Computed values

Cd<sub>2</sub>Ti (P6/mmm, no. 191) by DFT-PBEsol -> net spin moment 0.07 μB/atom
O<sub>3</sub>RuY (Pnma, no. 62) by DFT-PBEsol -> net spin moment 0.18 μB/atom
Fe<sub>3</sub>OPd (Pm-3m, no. 221), with the lattice vectors of Fe<sub>3</sub>PdN by rVV10 -> net spin moment 1.59 μB/atom
MgNiO2 (Pmmm) by DFT-r2SCAN -> net spin moment 0.00 μB/atom
PtNi3 (R-3m) by PBEsol+SOC -> net spin moment 0.53 μB/atom; vs experiment: Ni0.75Pt0.25 (alloy): saturation moment per atom = 0.44 μB
InNi<sub>3</sub> (P6<sub>3</sub>/mmc, no. 194), under uniaxial strain of -2.4% in the [1-100] direction by HLE17 -> net spin moment 0.04 μB/atom
Sr2Mn2OSe2F2 (I4/mmm), at 12 GPa by DFT-r2SCAN -> net spin moment 1.11 μB/atom
Eu2Fe4AsP3 (Amm2, no. 38), using the Eu2Pd4AsP3 cell parameters by DFT-r2SCAN -> net spin moment 2.23 μB/atom
Sr6AlFeO2 (Fm-3m), -0.5% uniaxial strain along [111] by DFT (LDA) -> net spin moment 0.22 μB/atom
MnScAlS2Se2 (P1, no. 1) by BEEF-vdW -> net spin moment 0.71 μB/atom
Ag<sub>2</sub>FeInO<sub>4</sub> (C2/m, no. 12) by HISS -> net spin moment 0.00 μB/atom
O<sub>4</sub>TaTi (I4<sub>1</sub>md, no. 109) by DFT-PBEsol -> net spin moment 0.13 μB/atom